PBEsol against the same mixture relaxed again predicts that WSi in P4/nmm (compare: mixture) has an energy above the competing phase assemblage at the GGA-PBEsol level of -3 meV per atom.
PBEsol against the same mixture relaxed again gives Y$_2$Ge in P$\bar{6}$2m (compare: mixture) an energy above the competing phase assemblage at the GGA-PBEsol level of 86 meV per atom.
PBEsol against the same mixture relaxed again predicts that Ni$_2$Si$_3$ in P6$_3$/mmc (compare: mixture) has an energy above the competing phase assemblage at the GGA-PBEsol level of 17 meV per atom.
PBEsol against the same mixture relaxed again gives Cu$_6$CaGe$_2$ in P4/mmm (compare: mixture) an energy above the competing phase assemblage at the GGA-PBEsol level of 48 meV per atom.
PBEsol against the same mixture relaxed again predicts that Pr2CoAl4Si2 in I4/mmm (compare: mixture) has an energy above the competing phase assemblage at the GGA-PBEsol level of 20 meV per atom.
PBEsol against the same mixture relaxed again gives La$_5$Sb$_3$ in P6$_3$/mcm (compare: mixture) an energy above the competing phase assemblage at the GGA-PBEsol level of 1 meV per atom.
PBEsol against the same mixture relaxed again gives GaAuAg$_3$ in Pnma (compare: mixture) an energy above the competing phase assemblage at the GGA-PBEsol level of 24 meV per atom.
PBEsol against the same mixture relaxed again gives CoGe$_2$ in Cmce (compare: mixture) an energy above the competing phase assemblage at the GGA-PBEsol level of -48 meV per atom.
PBEsol against the same mixture relaxed again predicts that L21 InAu$_2$Sc (compare: mixture) has an energy above the competing phase assemblage at the GGA-PBEsol level of 2 meV per atom.
PBEsol against the same mixture relaxed again gives AlTa$_4$C$_3$ MAX phase (compare: mixture) an energy above the competing phase assemblage at the GGA-PBEsol level of 0.0 meV per atom.
PBEsol against the same mixture relaxed again predicts that MoTa$_4$C$_4$ in I4/m (compare: mixture) has an energy above the competing phase assemblage at the GGA-PBEsol level of -8 meV per atom.
PBEsol against the same mixture relaxed again predicts that NbTi$_5$C$_4$ in C2/m (compare: mixture) has an energy above the competing phase assemblage at the GGA-PBEsol level of 58 meV per atom.